Calculated properties

AuCu3-type LaBi₃ by r2SCAN => K_0 56 GPa